hexagonal wurtzite CdSe (P6₃mc) containing 4.9×10²⁰ In per cm³ on Cd sites, 2.78% of them, non-SOC calculation, ordered array of charge-neutral dopants, undoped r2SCAN+rVV10 cell parameters; TASK on r2SCAN geometries (remark: not checked against measurements); free electrons per dopant: 1
P21/c monoclinic phase of Hf$_{0.5}$Zr$_{0.5}$O$_{2}$ with Ba dopants on 6.25% of cation sites and W co-dopants on 6.25%, no applied stress, one SQS realization with cell contents Hf$_{14}$Zr$_{14}$Ba$_{2}$W$_{2}$O$_{64}$; r2SCAN meta-GGA; mean strain-clamped static permittivity, electronic plus ionic: 23.8; ε$_{min}$^S (static, smallest principal value): 18.8; intermediate principal clamped static permittivity ε^S: 23.6; maximum principal static dielectric constant, strain-clamped: 29.2
amorphous In-Ga mixed oxide with a molar In-to-Ga ratio of 1:5, Ga atom (neighbours O at 1.79, 1.83, 1.85 and 1.90 Å; nearest metal Ga at 2.89 Å; 3.77 Å from the defect) at an O vacancy holding one H (charge 0; as H on metal; the missing O was bonded to 1 In and 2 Ga; nearest metals Ga at 1.7 Å, In at 1.9 Å, Ga at 2.3 Å, Ga at 3.3 Å and In at 3.4 Å); r2SCAN meta-GGA (remark: not checked against measurements; a learned potential made the glass; this method's Ga and In couplings were 30 to 70% too small in two measured radicals; the isotropic part lacks core polarization; this form is never the stable one in HSE06); A$_{iso}$(⁶⁹Ga): 84.4 MHz; principal value of A(⁶⁹Ga) with the smallest magnitude: 80.9 MHz; ⁶⁹Ga hyperfine coupling A$_{yy}$ (intermediate-magnitude principal value): 81.8 MHz; largest-magnitude principal value of the ⁶⁹Ga hyperfine tensor: 90.4 MHz
gallium nitride, Ca$_{Ga}$, charge 0, spin 1/2, about Cs symmetry, nucleus: Ga with 4 N at 1.92 to 1.98 Å, 1.98 Å from the atom with the most spin; DD-PBE0 on HSE06 geometries (remark: the isotropic part lacks core polarization); ⁶⁹Ga isotropic hyperfine coupling: -81.1 MHz; b(⁶⁹Ga) (axial hf term, A∥ = a + 2b): -1.94 MHz